Relaxed structures from a DFT study of the reaction O-SnMe3* + H2O → O-SnMe2(OH)* + CH4 (co-reactant's ligand exchange; following O-H* + SnMe4 → O-SnMe3* + CH4; the grafted Sn is bonded to one O of the surface) on hydroxylated β-Ga2O3(010), with 5.8 terminal OH and 5.8 bridging OH per nm²

They can include metastable forms and reference structures, such as a clean host or a free molecule. Learned potentials proposed many of the starting structures, and made any amorphous part.

A slab (C3Ga48H42O89Sn), relaxed in r2SCAN+rVV10 with the first 64 atoms held:
183
Lattice="11.595 0 0 -2.9132 11.8541 0 0 0 30" pbc="T T F"
H 0.086 2.013 6
H 5.876 2.017 6.003
H 3.481 5.823 6.08
H 9.279 5.826 6.08
H 0.776 6.104 6.14
H 6.575 6.106 6.142
H 3.143 9.469 6.338
H 8.938 9.467 6.337
O 2.661 6.245 6.366
O 8.458 6.245 6.366
O -0.102 5.953 6.536
O 5.697 5.956 6.538
O 8.56 10.249 6.75
O 2.764 10.25 6.752
O -0.211 1.915 6.909
O 5.583 1.913 6.912
H -0.789 7.461 7.334
H 5.008 7.463 7.335
H 4.661 0.448 7.402
H 10.461 0.448 7.402
H -1.98 11.414 7.382
H 3.818 11.414 7.382
H 4.384 3.201 7.571
H 10.173 3.206 7.567
Ga 0.117 4.928 8.009
Ga 5.914 4.929 8.009
Ga 2.827 6.977 7.999
Ga 8.624 6.977 8
O 1.466 0.061 8.066
O 7.262 0.062 8.067
O -1.32 7.886 8.054
O 4.476 7.888 8.054
O 1.3 11.826 8.138
O 7.098 11.827 8.137
O 1.547 3.789 8.156
O 7.344 3.789 8.156
O 4.306 3.982 8.152
O 10.102 3.982 8.155
O 1.374 8.075 8.206
O 7.172 8.075 8.206
Ga 1.709 9.922 8.244
Ga 7.506 9.922 8.244
Ga 1.116 1.959 8.26
Ga 6.912 1.959 8.261
Ga 2.921 4.041 9.534
Ga 8.717 4.042 9.535
Ga 4.236 1.048 9.644
Ga 10.034 1.049 9.644
O 2.686 2.036 9.598
O 8.483 2.036 9.598
O 0.06 5.902 9.586
O 5.857 5.903 9.587
O 2.857 5.961 9.554
O 8.654 5.961 9.554
Ga -0.03 7.827 9.558
Ga 5.768 7.827 9.558
O 0.17 9.834 9.603
O 5.967 9.835 9.604
Ga -1.381 10.825 9.586
Ga 4.416 10.825 9.586
O 2.834 9.941 9.747
O 8.632 9.941 9.747
O 0.026 1.931 9.768
O 5.823 1.93 9.769
O -1.291 7.881 11.039
O 4.505 7.878 11.043
O 1.542 3.853 11.136
O 7.337 3.85 11.136
O 4.149 3.981 11.056
O 9.938 3.985 11.063
Ga -0.042 4.839 11.075
Ga 5.763 4.841 11.075
Ga 2.895 7.003 11.067
Ga 8.698 7.001 11.072
O 1.328 8.013 11.135
O 7.126 8.006 11.137
O 10.077 0.042 11.183
O 4.277 0.053 11.19
Ga 1.329 1.876 11.221
Ga 7.128 1.878 11.218
Ga 1.545 9.994 11.205
Ga 7.348 9.986 11.208
O -1.405 11.819 11.155
O 4.397 11.819 11.15
O 8.577 2.052 12.645
Ga 2.981 4.049 12.573
Ga 8.777 4.052 12.601
O 0.041 5.894 12.581
O 5.832 5.892 12.591
O 2.817 5.966 12.589
O 8.605 5.972 12.595
Ga -0.124 7.816 12.563
Ga 5.675 7.806 12.564
O 0.092 9.816 12.636
O 5.896 9.785 12.643
Ga 4.351 1.075 12.729
Ga 10.158 1.068 12.717
O 0.173 1.934 12.744
O 2.773 2.067 12.662
O 2.711 9.936 12.73
O 8.514 9.914 12.733
Ga -1.483 10.814 12.707
Ga 4.327 10.801 12.691
O 5.97 1.928 12.757
O 4.267 4.002 14.04
O -1.407 7.88 14.014
O 4.397 7.854 14.033
O 10.033 4.027 14.058
Ga 0.037 4.884 14.109
Ga 5.866 4.862 14.103
Ga 2.792 6.997 14.108
Ga 8.62 6.967 14.136
O 1.233 7.964 14.129
O 10.099 0.004 14.216
Ga 7.253 1.887 14.227
O 1.615 3.912 14.194
O 7.421 3.897 14.16
O 7.036 7.925 14.183
Ga 7.254 9.943 14.216
Ga 1.433 9.977 14.201
O 4.384 11.804 14.237
O 4.289 0.051 14.256
Ga 1.419 1.898 14.267
O -1.427 11.828 14.26
Ga 3.137 4.022 15.542
Ga -0.282 7.861 15.522
Ga 5.513 7.85 15.53
O 8.633 2.1 15.58
O 2.831 2.16 15.625
O 2.829 5.947 15.631
O 0.103 5.974 15.607
O 0.068 9.711 15.582
O 5.867 9.707 15.597
O 0.057 1.968 15.662
Ga 8.974 3.986 15.667
O 5.868 5.892 15.687
O 8.69 5.96 15.691
O 2.749 9.85 15.678
O 8.559 9.873 15.72
Ga 4.267 1.045 15.822
Ga 10.065 0.995 15.771
O 5.958 1.927 15.808
Ga -1.39 10.798 15.801
Ga 4.385 10.755 15.77
H -0.165 2.833 16.106
H -0.361 5.441 16.31
H 5.215 5.467 16.307
H 6.498 1.364 16.427
H 3.294 6.432 16.358
H 9.221 6.479 16.361
H 2.21 10.136 16.441
H 8.02 10.272 16.442
H 6.805 3.372 16.818
O 10.45 4.017 16.825
H 7.008 4.91 16.802
O -1.305 7.585 17.046
O 4.38 7.712 16.995
O 7.439 4.074 17.071
O 4.179 4.32 17.054
O 4.342 11.835 17.244
O 4.412 0.04 17.321
O 7.329 11.818 17.255
H -1.669 8.385 17.437
O -1.265 11.506 17.451
H 4.388 3.544 17.581
H 0.813 0.053 17.723
H 0.606 11.742 17.68
H 3.529 11.671 17.746
H 6.463 11.697 17.671
H 4.798 7.474 17.826
H 1.27 2.43 18.149
H 8.547 1.937 18.511
Sn 10.573 3.72 18.813
H 1.674 4.033 18.801
C 1.045 3.152 18.937
H -0.864 6.391 19.256
C 9.151 2.214 19.374
H 9.072 5.844 19.543
H 9.662 1.328 19.747
C 10.124 5.611 19.711
H 1.274 2.701 19.902
H 8.498 2.614 20.15
H -1.284 5.57 20.784

A slab (C3Ga48H42O89Sn), relaxed in r2SCAN+rVV10 with the first 64 atoms held:
183
Lattice="11.595 0 0 -2.9132 11.8541 0 0 0 30" pbc="T T F"
H 0.086 2.013 6
H 5.876 2.017 6.003
H 3.481 5.823 6.08
H 9.279 5.826 6.08
H 0.776 6.104 6.14
H 6.575 6.106 6.142
H 3.143 9.469 6.338
H 8.938 9.467 6.337
O 2.661 6.245 6.366
O 8.458 6.245 6.366
O -0.102 5.953 6.536
O 5.697 5.956 6.538
O 8.56 10.249 6.75
O 2.764 10.25 6.752
O -0.211 1.915 6.909
O 5.583 1.913 6.912
H -0.789 7.461 7.334
H 5.008 7.463 7.335
H 4.661 0.448 7.402
H 10.461 0.448 7.402
H -1.98 11.414 7.382
H 3.818 11.414 7.382
H 4.384 3.201 7.571
H 10.173 3.206 7.567
Ga 0.117 4.928 8.009
Ga 5.914 4.929 8.009
Ga 2.827 6.977 7.999
Ga 8.624 6.977 8
O 1.466 0.061 8.066
O 7.262 0.062 8.067
O -1.32 7.886 8.054
O 4.476 7.888 8.054
O 1.3 11.826 8.138
O 7.098 11.827 8.137
O 1.547 3.789 8.156
O 7.344 3.789 8.156
O 4.306 3.982 8.152
O 10.102 3.982 8.155
O 1.374 8.075 8.206
O 7.172 8.075 8.206
Ga 1.709 9.922 8.244
Ga 7.506 9.922 8.244
Ga 1.116 1.959 8.26
Ga 6.912 1.959 8.261
Ga 2.921 4.041 9.534
Ga 8.717 4.042 9.535
Ga 4.236 1.048 9.644
Ga 10.034 1.049 9.644
O 2.686 2.036 9.598
O 8.483 2.036 9.598
O 0.06 5.902 9.586
O 5.857 5.903 9.587
O 2.857 5.961 9.554
O 8.654 5.961 9.554
Ga -0.03 7.827 9.558
Ga 5.768 7.827 9.558
O 0.17 9.834 9.603
O 5.967 9.835 9.604
Ga -1.381 10.825 9.586
Ga 4.416 10.825 9.586
O 2.834 9.941 9.747
O 8.632 9.941 9.747
O 0.026 1.931 9.768
O 5.823 1.93 9.769
O 9.947 3.975 11.044
O -1.295 7.884 11.037
O 4.505 7.877 11.04
O 1.543 3.848 11.138
O 7.336 3.847 11.133
O 4.144 3.982 11.062
Ga -0.034 4.831 11.063
Ga 5.757 4.84 11.073
Ga 2.897 6.999 11.075
Ga 8.694 7.006 11.066
O 1.329 8.013 11.138
O 7.127 8.014 11.137
O 4.277 0.046 11.187
O 10.074 0.051 11.189
Ga 1.332 1.875 11.223
Ga 7.123 1.868 11.222
Ga 1.55 9.991 11.211
Ga 7.347 9.995 11.211
O -1.4 11.817 11.157
O 4.392 11.814 11.158
Ga 2.988 4.043 12.598
Ga 8.774 4.042 12.553
O 0.046 5.905 12.56
O 5.839 5.895 12.58
O 2.815 5.965 12.597
O 8.608 5.959 12.579
Ga -0.126 7.819 12.557
Ga 5.674 7.817 12.563
O 5.894 9.804 12.64
Ga 4.351 1.065 12.729
Ga 10.151 1.07 12.73
O 5.965 1.928 12.746
O 2.775 2.058 12.658
O 8.57 2.06 12.66
O 0.09 9.797 12.65
O 2.712 9.922 12.74
O 8.513 9.938 12.739
Ga -1.475 10.82 12.715
Ga 4.319 10.805 12.709
O 0.174 1.925 12.75
O 10.082 4.012 13.987
O -1.404 7.832 14.019
O 4.394 7.871 14.02
O 4.25 4.023 14.064
Ga 0.08 4.892 14.071
Ga 5.849 4.881 14.102
Ga 2.821 6.967 14.136
Ga 8.593 6.966 14.112
O 7.046 7.955 14.143
O 4.273 0.007 14.233
O 10.076 0.03 14.249
O 1.627 3.912 14.176
O 7.421 3.905 14.181
O 1.244 7.929 14.17
Ga 1.449 9.944 14.226
Ga 7.248 9.959 14.22
Ga 1.416 1.906 14.264
Ga 7.204 1.89 14.264
O -1.45 11.831 14.273
O 4.364 11.821 14.259
Ga 8.986 3.996 15.498
Ga -0.284 7.834 15.523
Ga 5.519 7.857 15.527
O 2.81 2.121 15.601
O 8.593 2.152 15.631
Ga 3.163 4.005 15.637
O 0.093 5.905 15.648
O 8.649 5.907 15.646
O 5.924 5.971 15.6
O 0.046 9.684 15.587
O 5.856 9.704 15.581
O 5.837 1.938 15.66
O 0.011 2.022 15.695
O 2.895 5.951 15.69
O 2.748 9.88 15.735
O 8.551 9.861 15.729
Ga 4.229 0.995 15.798
Ga 10.02 1.011 15.815
Ga -1.4 10.789 15.805
Ga 4.397 10.792 15.801
H -0.273 2.883 16.084
H 5.709 2.755 16.192
H -0.539 5.426 16.26
H 5.48 5.47 16.329
H 9.168 6.413 16.331
H 3.424 6.465 16.366
H 8.011 10.281 16.442
H 2.212 10.292 16.456
O 4.654 4.027 16.834
O 10.268 4.085 16.87
H 1.104 4.654 17.033
O -1.339 7.522 17.032
O 4.514 7.548 17.058
H 1.39 3.118 17.191
O 1.795 4 17.234
O 1.516 11.82 17.273
O 7.346 11.803 17.262
H -1.75 8.319 17.381
O -1.285 11.541 17.438
O 4.569 11.523 17.439
H 4.159 8.336 17.478
H 6.66 0.092 17.717
H 6.474 11.637 17.663
H 0.644 11.673 17.676
H -2.155 11.849 17.723
H 4.393 4.034 17.759
H 7.109 4.585 18.033
H 7.814 6.182 18.347
C 7.752 5.156 18.707
Sn 9.69 4.241 18.806
H 8.757 1.712 19.016
H -0.218 6.315 19.024
H 10.486 1.697 19.392
C 9.553 2.237 19.545
H 0.581 4.87 19.706
H 7.295 5.153 19.698
C -0.348 5.436 19.655
H 9.321 2.259 20.611
H -0.622 5.758 20.66

A slab (C3Ga48H42O89Sn), relaxed in r2SCAN+rVV10 with the first 64 atoms held:
183
Lattice="11.595 0 0 -2.9132 11.8541 0 0 0 30" pbc="T T F"
H 0.086 2.013 6
H 5.876 2.017 6.003
H 3.481 5.823 6.08
H 9.279 5.826 6.08
H 0.776 6.104 6.14
H 6.575 6.106 6.142
H 3.143 9.469 6.338
H 8.938 9.467 6.337
O 2.661 6.245 6.366
O 8.458 6.245 6.366
O -0.102 5.953 6.536
O 5.697 5.956 6.538
O 8.56 10.249 6.75
O 2.764 10.25 6.752
O -0.211 1.915 6.909
O 5.583 1.913 6.912
H -0.789 7.461 7.334
H 5.008 7.463 7.335
H 4.661 0.448 7.402
H 10.461 0.448 7.402
H -1.98 11.414 7.382
H 3.818 11.414 7.382
H 4.384 3.201 7.571
H 10.173 3.206 7.567
Ga 0.117 4.928 8.009
Ga 5.914 4.929 8.009
Ga 2.827 6.977 7.999
Ga 8.624 6.977 8
O 1.466 0.061 8.066
O 7.262 0.062 8.067
O -1.32 7.886 8.054
O 4.476 7.888 8.054
O 1.3 11.826 8.138
O 7.098 11.827 8.137
O 1.547 3.789 8.156
O 7.344 3.789 8.156
O 4.306 3.982 8.152
O 10.102 3.982 8.155
O 1.374 8.075 8.206
O 7.172 8.075 8.206
Ga 1.709 9.922 8.244
Ga 7.506 9.922 8.244
Ga 1.116 1.959 8.26
Ga 6.912 1.959 8.261
Ga 2.921 4.041 9.534
Ga 8.717 4.042 9.535
Ga 4.236 1.048 9.644
Ga 10.034 1.049 9.644
O 2.686 2.036 9.598
O 8.483 2.036 9.598
O 0.06 5.902 9.586
O 5.857 5.903 9.587
O 2.857 5.961 9.554
O 8.654 5.961 9.554
Ga -0.03 7.827 9.558
Ga 5.768 7.827 9.558
O 0.17 9.834 9.603
O 5.967 9.835 9.604
Ga -1.381 10.825 9.586
Ga 4.416 10.825 9.586
O 2.834 9.941 9.747
O 8.632 9.941 9.747
O 0.026 1.931 9.768
O 5.823 1.93 9.769
O 9.946 3.978 11.045
O -1.296 7.882 11.038
O 4.505 7.879 11.04
O 1.543 3.848 11.137
O 7.335 3.849 11.132
O 4.144 3.981 11.062
Ga -0.033 4.832 11.064
Ga 5.756 4.84 11.073
Ga 2.897 7.001 11.072
Ga 8.694 7.003 11.07
O 1.328 8.013 11.138
O 7.127 8.013 11.137
O 4.277 0.046 11.187
O 10.074 0.05 11.188
Ga 1.332 1.875 11.223
Ga 7.125 1.869 11.22
Ga 1.549 9.99 11.209
Ga 7.349 9.994 11.21
O -1.4 11.817 11.157
O 4.393 11.813 11.157
Ga 2.987 4.044 12.599
Ga 8.773 4.045 12.554
O 0.047 5.903 12.562
O 5.837 5.895 12.581
O 2.817 5.966 12.594
O 8.605 5.961 12.587
Ga -0.128 7.817 12.559
Ga 5.676 7.815 12.562
O 0.089 9.796 12.649
O 5.895 9.803 12.64
Ga 4.351 1.066 12.728
Ga 10.151 1.072 12.727
O 0.173 1.926 12.75
O 5.965 1.93 12.743
O 2.775 2.059 12.659
O 8.57 2.062 12.655
O 2.711 9.921 12.737
O 8.515 9.935 12.74
Ga -1.475 10.821 12.715
Ga 4.319 10.803 12.706
O 10.077 4.019 13.989
O -1.403 7.823 14.025
O 4.397 7.876 14.017
O 4.249 4.022 14.065
Ga 0.079 4.891 14.074
Ga 5.847 4.882 14.105
Ga 2.824 6.971 14.13
Ga 8.594 6.96 14.129
O 4.275 0.012 14.234
O 10.076 0.026 14.242
O 1.627 3.911 14.175
O 7.42 3.91 14.182
O 1.243 7.928 14.169
O 7.048 7.953 14.15
Ga 1.447 9.948 14.221
Ga 7.246 9.956 14.217
Ga 1.418 1.907 14.266
Ga 7.203 1.889 14.257
O -1.449 11.832 14.273
O 4.364 11.819 14.255
Ga 8.982 3.994 15.501
Ga -0.274 7.837 15.522
Ga 5.516 7.859 15.528
O 2.807 2.123 15.609
O 8.596 2.147 15.607
Ga 3.163 4.002 15.641
O 5.92 5.972 15.604
O 0.049 9.691 15.578
O 5.858 9.708 15.585
O 5.839 1.941 15.655
O 0.013 2.015 15.687
O 0.095 5.896 15.658
O 8.645 5.906 15.674
O 2.899 5.955 15.679
O 2.746 9.873 15.728
O 8.548 9.871 15.727
Ga 4.231 1 15.799
Ga 10.021 1.009 15.803
Ga -1.398 10.79 15.805
Ga 4.393 10.791 15.797
H -0.27 2.878 16.075
H 5.724 2.752 16.197
H -0.545 5.429 16.27
H 5.473 5.468 16.329
H 9.171 6.407 16.357
H 3.422 6.471 16.358
H 2.21 10.282 16.449
H 8.008 10.258 16.452
O 4.653 4.031 16.837
O 10.27 4.069 16.869
H 1.149 4.775 16.941
O -1.314 7.531 17.028
O 4.5 7.555 17.052
O 1.789 4.093 17.219
O 10.219 0.007 17.296
H 1.323 3.244 17.255
O 1.525 11.821 17.272
H -1.683 8.326 17.425
O 4.53 11.516 17.44
H 4.136 8.346 17.46
O -1.275 11.512 17.45
H 6.594 0.028 17.723
H 0.654 11.671 17.679
H 6.423 11.683 17.668
H -2.135 11.837 17.745
H 4.395 4.019 17.763
H 7.713 2.153 18.115
H 7.12 3.832 18.137
C 7.728 3.093 18.666
H -0.19 1.717 18.789
Sn 9.734 3.834 18.808
H -0.856 6.288 19.366
H 8.976 6.362 19.437
C -0.358 2.492 19.536
H 7.302 2.949 19.659
H 0.565 3.039 19.731
C 9.847 5.77 19.713
H 10.908 2.013 20.458
H 9.882 5.665 20.798

A slab (C3Ga48H40O88Sn), relaxed in r2SCAN+rVV10 with the first 64 atoms held:
180
Lattice="11.595 0 0 -2.9132 11.8541 0 0 0 30" pbc="T T F"
H 0.086 2.013 6
H 5.876 2.017 6.003
H 3.481 5.823 6.08
H 9.279 5.826 6.08
H 0.776 6.104 6.14
H 6.575 6.106 6.142
H 3.143 9.469 6.338
H 8.938 9.467 6.337
O 2.661 6.245 6.366
O 8.458 6.245 6.366
O -0.102 5.953 6.536
O 5.697 5.956 6.538
O 8.56 10.249 6.75
O 2.764 10.25 6.752
O -0.211 1.915 6.909
O 5.583 1.913 6.912
H -0.789 7.461 7.334
H 5.008 7.463 7.335
H 4.661 0.448 7.402
H 10.461 0.448 7.402
H -1.98 11.414 7.382
H 3.818 11.414 7.382
H 4.384 3.201 7.571
H 10.173 3.206 7.567
Ga 0.117 4.928 8.009
Ga 5.914 4.929 8.009
Ga 2.827 6.977 7.999
Ga 8.624 6.977 8
O 1.466 0.061 8.066
O 7.262 0.062 8.067
O -1.32 7.886 8.054
O 4.476 7.888 8.054
O 1.3 11.826 8.138
O 7.098 11.827 8.137
O 1.547 3.789 8.156
O 7.344 3.789 8.156
O 4.306 3.982 8.152
O 10.102 3.982 8.155
O 1.374 8.075 8.206
O 7.172 8.075 8.206
Ga 1.709 9.922 8.244
Ga 7.506 9.922 8.244
Ga 1.116 1.959 8.26
Ga 6.912 1.959 8.261
Ga 2.921 4.041 9.534
Ga 8.717 4.042 9.535
Ga 4.236 1.048 9.644
Ga 10.034 1.049 9.644
O 2.686 2.036 9.598
O 8.483 2.036 9.598
O 0.06 5.902 9.586
O 5.857 5.903 9.587
O 2.857 5.961 9.554
O 8.654 5.961 9.554
Ga -0.03 7.827 9.558
Ga 5.768 7.827 9.558
O 0.17 9.834 9.603
O 5.967 9.835 9.604
Ga -1.381 10.825 9.586
Ga 4.416 10.825 9.586
O 2.834 9.941 9.747
O 8.632 9.941 9.747
O 0.026 1.931 9.768
O 5.823 1.93 9.769
O 4.15 3.978 11.048
O 9.946 3.978 11.046
O -1.294 7.882 11.038
O 4.504 7.878 11.041
O 1.542 3.847 11.133
O 7.338 3.847 11.134
Ga -0.037 4.835 11.066
Ga 5.762 4.838 11.069
Ga 2.896 7.001 11.074
Ga 8.695 7.003 11.073
O 1.331 8.016 11.139
O 7.127 8.014 11.139
O 4.276 0.049 11.189
O 10.073 0.047 11.187
Ga 1.331 1.869 11.22
Ga 7.127 1.868 11.222
Ga 1.551 9.994 11.213
Ga 7.347 9.991 11.212
O -1.4 11.814 11.157
O 4.396 11.813 11.158
Ga 2.985 4.041 12.563
Ga 8.78 4.042 12.564
O 0.052 5.906 12.562
O 5.845 5.9 12.572
O 2.816 5.959 12.594
O 8.61 5.96 12.591
Ga -0.128 7.821 12.562
Ga 5.669 7.816 12.565
O 0.091 9.801 12.649
O 5.888 9.797 12.649
Ga 4.355 1.066 12.733
Ga 10.152 1.064 12.729
O 0.174 1.92 12.74
O 5.972 1.923 12.746
O 2.777 2.06 12.66
O 8.574 2.057 12.66
O 2.709 9.943 12.747
O 8.507 9.939 12.744
Ga -1.478 10.815 12.715
Ga 4.322 10.816 12.715
O 4.292 4.007 14.006
O 10.092 4.01 13.986
O -1.415 7.846 14.016
O 4.383 7.843 14.022
Ga 0.083 4.899 14.082
Ga 5.884 4.886 14.09
Ga 2.8 6.954 14.141
Ga 8.599 6.952 14.139
O 10.063 0.024 14.247
O 1.637 3.912 14.17
O 7.44 3.908 14.174
O 1.248 7.945 14.161
O 7.043 7.94 14.163
Ga 1.445 9.958 14.231
Ga 7.242 9.951 14.228
O 4.264 0.031 14.253
Ga 1.403 1.899 14.262
Ga 7.214 1.902 14.263
O -1.44 11.829 14.269
O 4.364 11.83 14.267
Ga 3.204 3.992 15.518
Ga 9.044 3.994 15.533
Ga -0.296 7.845 15.524
Ga 5.503 7.845 15.53
O 0.015 1.988 15.642
O 2.78 2.161 15.636
O 8.591 2.163 15.642
O 5.905 5.947 15.613
O 0.107 5.953 15.606
O 0.045 9.694 15.583
O 5.843 9.692 15.586
O 5.825 1.966 15.652
O 2.857 5.887 15.683
O 8.658 5.886 15.68
O 2.74 9.891 15.743
O 8.541 9.88 15.737
Ga 4.212 1.025 15.817
Ga 10.019 1.018 15.807
Ga -1.403 10.794 15.807
Ga 4.393 10.795 15.806
H -0.152 2.84 16.111
H 5.743 2.759 16.214
H -0.377 5.423 16.299
H 5.453 5.465 16.344
H 3.394 6.392 16.363
H 9.191 6.392 16.36
H 2.206 10.307 16.461
H 8.006 10.296 16.454
O 10.374 4.062 16.838
O 4.53 4.038 16.871
O -1.352 7.538 17.021
O 4.451 7.52 17.026
O 7.328 11.846 17.281
O 1.514 11.852 17.287
H -1.765 8.325 17.388
H 4.063 8.303 17.427
O -1.266 11.53 17.444
O 4.566 11.519 17.444
H 0.798 0.036 17.73
H 6.658 0.081 17.736
H 0.64 11.696 17.687
H 6.447 11.676 17.66
H 4.231 3.94 17.779
H 1.175 2.421 18.13
H 8.337 2.159 18.448
Sn 10.496 3.75 18.823
H 1.58 4.025 18.792
C 0.958 3.137 18.925
C 8.982 2.315 19.315
H -0.797 6.4 19.297
H 9.431 1.361 19.582
H 9.109 5.954 19.563
C 10.141 5.652 19.737
H 1.198 2.681 19.885
H 8.389 2.684 20.152
H -1.28 5.587 20.811

A slab (C2Ga48H38O89Sn), relaxed in r2SCAN+rVV10 with the first 64 atoms held:
178
Lattice="11.595 0 0 -2.9132 11.8541 0 0 0 30" pbc="T T F"
H 0.086 2.013 6
H 5.876 2.017 6.003
H 3.481 5.823 6.08
H 9.279 5.826 6.08
H 0.776 6.104 6.14
H 6.575 6.106 6.142
H 3.143 9.469 6.338
H 8.938 9.467 6.337
O 2.661 6.245 6.366
O 8.458 6.245 6.366
O -0.102 5.953 6.536
O 5.697 5.956 6.538
O 8.56 10.249 6.75
O 2.764 10.25 6.752
O -0.211 1.915 6.909
O 5.583 1.913 6.912
H -0.789 7.461 7.334
H 5.008 7.463 7.335
H 4.661 0.448 7.402
H 10.461 0.448 7.402
H -1.98 11.414 7.382
H 3.818 11.414 7.382
H 4.384 3.201 7.571
H 10.173 3.206 7.567
Ga 0.117 4.928 8.009
Ga 5.914 4.929 8.009
Ga 2.827 6.977 7.999
Ga 8.624 6.977 8
O 1.466 0.061 8.066
O 7.262 0.062 8.067
O -1.32 7.886 8.054
O 4.476 7.888 8.054
O 1.3 11.826 8.138
O 7.098 11.827 8.137
O 1.547 3.789 8.156
O 7.344 3.789 8.156
O 4.306 3.982 8.152
O 10.102 3.982 8.155
O 1.374 8.075 8.206
O 7.172 8.075 8.206
Ga 1.709 9.922 8.244
Ga 7.506 9.922 8.244
Ga 1.116 1.959 8.26
Ga 6.912 1.959 8.261
Ga 2.921 4.041 9.534
Ga 8.717 4.042 9.535
Ga 4.236 1.048 9.644
Ga 10.034 1.049 9.644
O 2.686 2.036 9.598
O 8.483 2.036 9.598
O 0.06 5.902 9.586
O 5.857 5.903 9.587
O 2.857 5.961 9.554
O 8.654 5.961 9.554
Ga -0.03 7.827 9.558
Ga 5.768 7.827 9.558
O 0.17 9.834 9.603
O 5.967 9.835 9.604
Ga -1.381 10.825 9.586
Ga 4.416 10.825 9.586
O 2.834 9.941 9.747
O 8.632 9.941 9.747
O 0.026 1.931 9.768
O 5.823 1.93 9.769
O -1.289 7.885 11.039
O 4.505 7.879 11.042
O 7.34 3.85 11.132
O 1.539 3.852 11.135
O 4.148 3.983 11.052
O 9.945 3.981 11.057
Ga -0.04 4.844 11.078
Ga 5.764 4.839 11.073
Ga 2.896 7.006 11.066
Ga 8.699 7.008 11.064
O 1.329 8.016 11.139
O 7.126 8.009 11.135
O 10.077 0.043 11.184
O 4.274 0.053 11.192
Ga 1.327 1.873 11.223
Ga 7.129 1.872 11.217
Ga 1.546 9.997 11.211
Ga 7.346 9.987 11.21
O -1.406 11.817 11.157
O 4.396 11.812 11.155
O 8.574 2.052 12.642
Ga 8.78 4.049 12.582
Ga 2.975 4.051 12.563
O 0.036 5.899 12.587
O 5.84 5.891 12.586
O 2.806 5.967 12.584
O 8.616 5.972 12.58
Ga -0.122 7.823 12.564
Ga 5.673 7.806 12.565
O 0.096 9.815 12.647
O 5.893 9.788 12.643
Ga 4.35 1.072 12.736
Ga 10.152 1.064 12.723
O 0.168 1.934 12.747
O 5.97 1.926 12.743
O 2.771 2.068 12.661
O 2.704 9.938 12.744
O 8.512 9.916 12.739
Ga -1.483 10.812 12.71
Ga 4.323 10.796 12.699
O 4.258 4.027 14.02
O 4.388 7.842 14.024
O -1.403 7.879 14.015
O 7.433 3.912 14.15
O 10.036 4.018 14.051
Ga 0.033 4.883 14.111
Ga 5.868 4.865 14.104
Ga 2.792 6.975 14.117
Ga 8.613 6.981 14.109
O 10.093 0.005 14.227
Ga 7.236 1.873 14.23
O 1.61 3.919 14.186
O 7.034 7.934 14.166
O 1.237 7.955 14.156
Ga 7.248 9.942 14.226
Ga 1.444 9.982 14.228
O 4.373 11.804 14.246
O 4.288 0.062 14.275
Ga 1.41 1.905 14.264
O -1.436 11.834 14.258
Ga 3.159 4.016 15.526
Ga 5.508 7.834 15.529
Ga -0.28 7.856 15.522
O 5.855 2.035 15.621
O 8.609 2.098 15.57
O 2.79 2.169 15.626
Ga 8.894 3.994 15.585
O 0.074 5.945 15.636
O 0.062 9.709 15.588
O 5.851 9.688 15.592
O 0.035 1.969 15.674
O 2.811 5.936 15.664
O 5.874 5.901 15.662
O 8.675 5.973 15.658
O 2.75 9.879 15.732
O 8.56 9.885 15.739
Ga 10.037 1 15.784
Ga 4.253 1.088 15.833
Ga -1.386 10.81 15.8
Ga 4.401 10.793 15.794
H -0.109 2.781 16.203
H 5.271 5.437 16.307
H -0.41 5.454 16.345
H 3.346 6.43 16.344
H 9.221 6.487 16.318
H 6.167 2.54 16.39
H 2.217 10.293 16.448
H 8.024 10.309 16.452
O 10.277 4.025 16.945
O 4.351 4.143 16.968
O 4.47 7.536 17.044
O -1.318 7.588 17.047
H 7.083 4.871 17.124
O 7.541 4.022 17.218
O 4.485 0.048 17.296
H -1.749 8.393 17.35
O 7.321 11.821 17.262
H 4.078 8.336 17.406
O -1.21 11.533 17.44
O 4.502 11.541 17.435
H 6.444 11.637 17.638
H 0.907 0.159 17.695
H 0.693 11.738 17.683
H 3.62 11.829 17.715
H 3.945 4.4 17.8
Sn 9.119 3.993 18.543
H 8.307 1.488 18.896
H 9.911 6.466 19.175
H 9.985 1.615 19.45
C 9.006 2.091 19.477
H 8.165 6.33 19.455
C 9.128 5.842 19.603
H 8.662 2.192 20.505
H 9.293 5.678 20.666
